First-principles data

Crystal  Space group  Method  Average distance from Rb to its 14 nearest neighbors [angstrom]  Average distance from Cs to its 14 nearest neighbors [angstrom]
monoclinic CsRbPbCd2Se4  Cm, No. 8  HSE  3.980  3.995